First-principles data

Formula  Symmetry  System  Method  Remark  Result
Rh adatom on single-layer 1T-ZrS2  -  -  DFT-PBEsol  the same calculation in r2SCAN+rVV10 missed its lab check on metal adatoms  Eb of the adatom relative to the free atom (negative = bound) -5.779 eV
the aqueous cleavage of the Si-O bond of Si(OH)3-OB(OH)3⁻ (a cluster model of borosilicate glass) by two HF  -  3 further explicit waters, etchant at 1 mol/L, its parts already together, an alternative to the lowest path found, associative path  ωB97M-V/SMD//B3LYP-D4  this method missed its lab check  free energy of activation ΔG_act (25 °C, max. rise from reactants or any prior minimum) 63.7 kJ/mol
GaEt3 adsorbed on fluorinated rutile SnO2(110), with 4.7 terminal F and 4.7 bridging F per nm²  -  molecular adsorption, coverage 0.78 nm⁻²  rev-vdW-DF2//r²SCAN+rVV10  not checked against measurements; the gap nearly closes, so it's sensitive to the cell and method; depends on the slab's thickness; at best metastable, as a reacted form is lower in r2SCAN+rVV10  adsorption energy (negative if bound) -1.77 eV
bare Cu(111) surface  -  In atom (bonded to 3 C, and to 3 Cu of the surface) of intact adsorbed InCp, areal coverage of 1.14 per square nanometer  r²SCAN ΔSCF on r²SCAN+rVV10 geometries  not checked against measurements  core-level In 3d5/2 binding-energy shift (relative to In bonded to 5 C in gaseous InCp, after adding the adsorbate-free surface's work function) -1.45 eV; initial-state part of the In 3d5/2 shift (relative to In bonded to 5 C in gaseous InCp, after adding the adsorbate-free surface's work function) 1.65 eV; final-state (screening) part of the In 3d5/2 shift (relative to In bonded to 5 C in gaseous InCp, after adding the adsorbate-free surface's work function) -3.10 eV
Mo  No. 229  ordered substitutional alloy with Se occupying 1/16 of the Mo sites, charge-neutral Mo15Se cell with Pm-3m symmetry, uniaxial tensile loading along [100], all other stress components relaxed to zero  DFT-r2SCAN  -  transverse strain ε⊥ orthogonal to [010] and the load under an applied tensile strain of 1% -0.3 %; transverse strain ε⊥ orthogonal to [010] and the load under an applied tensile strain of 2.5% -0.7 %; transverse strain ε⊥ orthogonal to [010] and the load under an applied tensile strain of 5% -1.5 %; transverse strain ε⊥ orthogonal to [010] and the load under an applied tensile strain of 7.5% -2.1 %; transverse strain ε⊥ orthogonal to [010] and the load under an applied tensile strain of 10% -2.9 %; transverse strain ε⊥ orthogonal to [010] and the load under an applied tensile strain of 12.5% -3.7 %
bare amorphous Al2O3  -  Br atom (bonded to Al of the surface) of reacted HBr (split into Br (on Al) and H (on O)), coverage 0.90 per nm²  PBEsol ΔSCF on r²SCAN+rVV10 geometries  its lab check passed, but had no case like this; one small patch, and a learned potential made the glass; other products may be lower  Br 3d5/2 core-level binding energy (CLBE, from the surface's pre-adsorption vacuum level, aligned to one measured peak) 74.63 eV
amorphous InZnO_x (In/Zn = 1/1)  -  O vacancy holding one H (charge 0; as H on metal; the missing O was bonded to 1 In and 2 Zn; nearest metals Zn at 1.6 Å, In at 2.1 Å, Zn at 2.3 Å, In at 2.9 Å and Zn at 3.4 Å)  DFT-HSE06  not checked against measurements; a learned potential made the glass; a separate and much higher structure than the next lower charge's  energy above the average of the two neighbouring charge states (positive values indicate a form that is never stable) 2.09 eV
amorphous InGaO_x (In/Ga = 1/2)  -  Ga atom (neighbours O at 1.89, 1.92, 1.97 and 2.13 Å; H at 1.68 Å; nearest metal Ga at 3.02 Å; 1.68 Å from the defect) at an O vacancy with one H 3.6 Å away (charge -1; as H on metal; the missing O was bonded to 1 In and 2 Ga; the metals nearest to the vacant site are In at 1.5 Å, Ga at 1.7 Å, In at 2.5 Å, Ga at 3.0 Å and Ga at 3.3 Å)  r²SCAN ΔSCF  not checked against measurements; a learned potential made the glass; metals trap two of the electrons, and in HSE06 such forms are almost never as stable as charge +1; without the cell's charged background, about 0.2 eV higher per unit of positive charge  Ga 2p XPS binding energy shift vs. the mean over Ga atoms in the defect-free film 0.06 eV
bixbyite In2O3  No. 206  F–Zn defect pair (F_O–Zn_In), charge +1, spin 1/2, on the In site with 6 O at a mean 2.19 Å, about C1 symmetry, nucleus: In with 6 O at 2.17 to 2.22 Å, 2.22 Å from the atom with the most spin  DFT-HSE06  the isotropic part lacks core polarization  ¹¹⁵In hyperfine A-tensor eigenvalue with the smallest absolute value -73.2 MHz; A(¹¹⁵In) principal value (second largest in magnitude) -74.3 MHz; largest-magnitude principal value of the ¹¹⁵In hyperfine tensor -75.4 MHz
amorphous Ga-Zn oxide (Ga:Zn = 1:1)  -  Ga atom (with a share of the trapped electrons; neighbours O at 1.85, 1.96 and 2.31 Å; nearest metal Zn at 2.47 Å; 2.63 Å from the defect) at an O vacancy holding one H (charge -1; as H on metal; the missing O was bonded to 2 Ga and 1 Zn; nearest metals Ga at 1.9 Å, Zn at 2.1 Å, Ga at 2.6 Å, Zn at 3.0 Å and Zn at 3.1 Å)  DFT-r2SCAN  such values missed their lab check; a learned potential made the glass; metals trap two of the electrons  NQCC C_Q for Ga-71 -39.1 MHz; EFG asymmetry parameter η 0.86
the gas-phase ligand exchange ZrF4 + SiH2Cl2 → ZrHF3 + SiHCl2F  -  -  transition-state theory with Eckart tunneling on r²SCAN-D4//ωB97X-D3(BJ)  not checked against measurements  log₁₀ of the rate coefficient in cm³ molecule⁻¹ s⁻¹ at 100 °C in the high-pressure limit -24.2; log₁₀ of the rate coefficient in cm³ molecule⁻¹ s⁻¹ at 200 °C in the high-pressure limit -22.2; log₁₀ of the rate coefficient in cm³ molecule⁻¹ s⁻¹ at 300 °C in the high-pressure limit -20.9; log₁₀ of the rate coefficient in cm³ molecule⁻¹ s⁻¹ at 400 °C in the high-pressure limit -20.0
amorphous GaZnO_x (Ga/Zn = 2/1)  -  O atom (neighbours Ga at 1.83 Å (which has 4 O), Ga at 1.85 Å (4 O), Zn at 1.98 Å (4 O)), no defects, quench #6, broadening = 1 eV, energy calibrated to expt. ZnO peak  LAK with a full core hole on r²SCAN geometries  such values missed their lab check; a learned potential made the glass  leading-edge position of the O K-edge XAS at σ_abs = 0.25 Mb 532.55 eV; centre of gravity of the oxygen K-edge X-ray absorption spectrum over 528–548 eV 538.80 eV; position of the 1st of 3 absorption peaks at the O K edge 534.3 eV; energy of the 2nd of 3 maxima in the oxygen K-edge X-ray absorption spectrum 539.4 eV; oxygen K-edge NEXAFS peak position (3rd peak out of 3) 542.9 eV
the reaction Ti(N(CH3)2)2(HCl)N* → Ti(N(CH3)2)2N* + HCl* on N/Ti-terminated TiN(100)  -  -  RPBE//rev-vdW-DF2  only an estimate, as no saddle converged; a reactant or product has no intact minimum  barrier height from the adsorbed reactant to the transition state 0.54 eV
elementary step SiH3I* + * → SiH2I* + H* on Mo5Si3(110) with Si termination  -  -  RPBE//rev-vdW-DF2  it probably has a faster way to split; no saddle, as the path falls straight to the products  ΔE_max of the proposed path vs. adsorbed reactant 0.18 eV; apparent barrier along the proposed path, referenced to the gas-phase reactant -0.37 eV
amorphous InZnO_x (In/Zn = 1/5)  -  O atom (of a hydroxyl; neighbours Zn at 2.07 Å (which has 4 O), Zn at 2.10 Å (4 O), In at 2.20 Å (5 O); H at 0.982 Å; 0.98 Å from the defect) at interstitial H (charge -1; as a hydroxyl; nearest metals Zn at 2.3 Å, Zn at 2.3 Å, Zn at 2.6 Å, In at 2.6 Å and In at 2.6 Å)  r²SCAN ΔSCF  a learned potential made the glass; metals trap two of the electrons, and in HSE06 such forms are almost never as stable as charge +1; without the cell's charged background, about 0.2 eV higher per unit of positive charge  O 1s XPS binding energy shift vs. the mean over O atoms in the defect-free film 1.89 eV
fluorine-passivated Si0.5Ge0.5(100)-2×1 surface with a single F bonded to every dimer atom  -  etch step (*Ge)(*Si)(*SiF)GeF + F2(g) → (*Ge)(*SiF)GeF2 + *SiF (F2 breaking the Ge-Si back bond), initial Ge coordination: F 1.75, Si 2.40, Si 2.47, Ge 2.44 Å, 2.40 Å bond broken, cell area 1.22 nm²  r²SCAN+rVV10  its k-points omit Γ, so the gap may be too wide; one random arrangement of the alloy  HOMO level of the slab before the etch step (E_vac = 0) -7.05 eV; slab conduction band minimum (CBM) including surface states, relative to vacuum, before reaction -5.64 eV; slab HOMO energy vs. vacuum after reaction, with any gas-phase product removed -7.25 eV; lowest unoccupied energy level of the slab relative to vacuum after the reaction step and removal of any gaseous product -5.70 eV
V_O defect in amorphous In-W oxide, In/W = 14/1  -  Fermi level at the conduction band edge, relative to ½O2  DFT-HSE06  a learned potential made the glass; not checked against measurements; single trapped electrons weren't searched, and may be lower in hybrids; some of its traps are shallow in r2SCAN, and may ionise in a larger cell; at some sites another trap is over 1 eV lower  standard deviation of the formation energy over sites, charge state 0 0.82 eV
surface reaction SiH4* → SiH3* + H* on silicon-terminated Mo3Si(110) precovered with 3.7 PF3/nm²  -  in-plane cell area 1.35 nm²  rev-vdW-DF2  not checked against measurements; the layer rearranges into a higher form than its reference, and a lower one may exist  surface reaction energy ΔE, each adsorbate in its own cell 0.16 eV
anatase (TiO2)  -  Y-for-Ti substitution (Y_Ti), charge state 0, total spin 1/2, approximate point group C2v  r²SCAN on HSE06 geometries  a lower, rearranged state exists  total net spin on oxygen atoms 1.05 electrons; total net spin on titanium atoms -0.05 electrons; total net spin on yttrium atoms 0.00 electrons
hydroxylated m-HfO2(-111) slab with 2.3 singly coordinated and 2.3 bridge-bonded OH groups per nm² of surface  -  C atom (bonded to H and C, and to Hf of the surface) of intact adsorbed C2H2, areal coverage of 0.76 per square nanometer  r²SCAN+rVV10  a bond of the surface opens  internuclear distance of the carbon-hydrogen bond 1.09 Å; C–C bond length 1.33 Å; bond length between adsorbate C and surface Hf 2.27 Å; vertical distance above the highest heavy atom of the adsorbate-free surface 0.4 Å
amorphous Al2O3 capacitor with Mo(110) electrodes and 6.2 excess O atoms per nm²  -  O atom (bonded to 1 Al at 1.77 Å and 3 Mo at 2.08 to 2.22 Å; 3.2 Å from the defect's centre; 1.3 Å outside the electrode's outer plane) at C on O's site (0.9 Å outside the electrode's outer plane) in a stack  PBEsol ΔSCF on r²SCAN geometries  atoms' shifts narrowly missed their lab check; one small model of the interface; the stack has a lower, rebuilt form; includes a wider rearrangement of the stack; atoms move off their sites; the oxide's binding energies are probably too high  O 1s CEBE (zero at EF, scale calibrated to one measured line) 531.42 eV
reaction Ru(cymene)(chd)* → Ru(cymene)* + chd* on Ru(10-15) precovered with 5.9 O per nm²  -  1.69 nm² cell, chd: 1,3-cyclohexadiene, cymene: p-cymene  harmonic transition-state theory on RPBE//rev-vdW-DF2  the layer rearranges into a higher form than its reference, and a lower one may exist; an adsorbate's ring lies on the surface, and has nearly left its metal; an adsorbed state may be short-lived; it may split as it lands; the barrier may be far too high, as the path may not begin at the reactant's lowest pose; the search may have missed a lower arrangement of the layer; may be too fast, as any rise to the separated fragments isn't counted; the reactant is unbound in this method, so this means little  log10 of the forward rate constant in s⁻¹ at 200 °C 12.1; log10 of the forward rate constant in s⁻¹ at 300 °C 12.4; log10 of the forward rate constant in s⁻¹ at 400 °C 12.6
rearranged a-Si3N4 with F and NH, loaded with 3.4 adsorbed HF per nm²  -  surface area of 1.16 nm² per cell  r²SCAN+rVV10  a rebuilt layer, which a real surface needn't reach; one patch of a glass that a learned potential made  highest occupied state of the slab's upper half relative to the vacuum level -6.42 eV; LUMO level of the upper half of the slab relative to vacuum -1.44 eV
amorphous InZnO_x (In/Zn = 2/1)  -  O atom (neighbours In at 2.03 Å (which has 6 O), In at 2.07 Å (6 O), In at 2.13 Å (6 O)), no defects, quench #1, broadening = 1 eV, energy calibrated to expt. ZnO peak  r²SCAN with half a core hole  not checked against measurements; a learned potential made the glass  X-ray absorption cross-section σ at O K-edge peak 1 of 4 1.08 Mb; X-ray absorption cross-section σ at the 2nd of 4 O K-edge peaks 0.72 Mb; photoabsorption cross-section σ at the 3rd of 4 O K-edge peaks 0.81 Mb; O K-edge absorption cross section at the 4th of 4 peaks 0.68 Mb